With HSE06, as a correction to r²SCAN+rVV10, we obtain for the (110) surface of In7GaSb8 (F-43m) an IP (HSE06) of 4.79 eV and an electron affinity χ of the lowest-energy surface calculated with HSE06 of 4.32 eV. Calculations on the (130) surface of Ca4ZnO5 (I4) with HSE06, as a correction to r²SCAN+rVV10 yield an IP (HSE06) of 5.13 eV and an electron affinity χ calculated with HSE06 of 0.18 eV. Calculations on the (010) face of monoclinic Cu$_{2}$SiS$_{3}$ with HSE06, as a correction to r²SCAN+rVV10 yield an IP (HSE06) of 5.98 eV and an electron affinity χ of the lowest-energy surface calculated with HSE06 of 3.45 eV. Calculations on the (110) surface of CuInTe2 (I-42d) (atoms: as cut) with HSE06, as a correction to r²SCAN+rVV10 yield an IP (HSE06) of 4.89 eV and an electron affinity χ calculated with HSE06 of 3.68 eV. With HSE06, as a correction to r²SCAN+rVV10, we obtain for the (0001) surface of Mo2TeSe3 (P3m1) (remark: edges about 0.4 eV deeper on a face of like energy) an IP (HSE06) of 4.75 eV and an electron affinity χ calculated with HSE06 of 3.82 eV. With HSE06, as a correction to r²SCAN+rVV10, we obtain for the (110) face of zinc-blende GaN (#216) an IP (HSE06) of 6.51 eV and an electron affinity χ calculated with HSE06 of 3.46 eV. In experiments on GaN (P63mc), the ionisation energy is 7.5 eV (p-type; sum of electron affinity and band gap) and the electron affinity is 4.1 eV. With HSE06, as a correction to r²SCAN+rVV10, we obtain for the (100) face of β-NaAlO$_{2}$ (remark: about 0.5 eV less on a face of like energy) an IP (HSE06) of 7.17 eV and an electron affinity χ of the lowest-energy surface calculated with HSE06 of 1.43 eV. Calculations on the (10$\bar{2}$) face of Cd$_{2}$TeCl$_{3}$ (#14) with HSE06, as a correction to r²SCAN+rVV10 yield an IP (HSE06) of 7.04 eV and an electron affinity χ calculated with HSE06 of 3.89 eV. With HSE06, as a correction to r²SCAN+rVV10, we obtain for the ($\bar{1}$12) face of Bi$_{4}$O$_{7}$ (bismuth oxide) (#2) an IP (HSE06) of 6.60 eV and an electron affinity χ calculated with HSE06 of 4.23 eV. Calculations on the (010) face of PtGeS (#29) with HSE06, as a correction to r²SCAN+rVV10 yield an IP (HSE06) of 6.26 eV and an electron affinity χ of the lowest-energy surface calculated with HSE06 of 4.83 eV. With HSE06, as a correction to r²SCAN+U+rVV10, we obtain for the (11-20) surface of Mn2CrSbO6 (R3) (remark: from the mean of two faces 0.4 eV apart) an IP (HSE06) of 6.76 eV and an electron affinity χ of the lowest-energy surface calculated with HSE06 of 3.57 eV. Calculations on the (0001) surface of CdGeO3 ilmenite (R-3) (atoms: as cut, against: water) with HSE06, as a correction to r²SCAN+rVV10 yield an IP (HSE06) of 4.80 eV and an electron affinity χ calculated with HSE06 of 1.36 eV.